First-principles data

crystal, symmetry, case, functional, remark, result
MnHgSSe, No. 156, at 0.5 gigapascals, PBE, -, net magnetization 1.2 μ_B/atom
GaAl₂BN₄, No. 6, -, PET-OMat-S (machine-learned potential), -, formation energy from the elements -1.0 eV/atom
Hg4As2S, P4/mmm, -, PET-OMat-S (machine-learned potential), -, formation energy from the elements 0.2 eV/atom
ScMnGa₃, No. 123, -, PBE, -, formation energy from the elements -0.4 eV/atom
ordered Hf₀.₂₅Zr₀.₇₅O₂, No. 115, -, PBEsol, -, c33 318.8 GPa; c44 30.69 GPa; ν_H 0.329; polycrystalline longitudinal elastic wave velocity v_l 6.362 km s⁻¹; S-wave velocity of the polycrystalline material 3.209 km s⁻¹; Debye temperature derived from elastic moduli 481.3 K
MoSSe, -, "ultrathin sheet, +1% in-plane biaxial strain", PBE, without LO-TO splitting, highest Γ-point phonon frequency 424 cm-1
Mo3NbC3Si, Immm, -, r2SCAN, -, mass per unit volume 7.728 g/cm³; mean nearest-neighbour (NN) spacing 2.203 angstrom; unit-cell parameter a 4.582 angstrom; unit-cell edge length b 4.625 angstrom; unit-cell edge length c 9.021 angstrom; ⟨d⟩ from the Mo site to its 6 NNs 2.288 angstrom
MnFeCo₆, No. 123, -, MS2, doubtful: it includes the strain energy of another functional's geometry, formation energy from the elements 0.0 eV/atom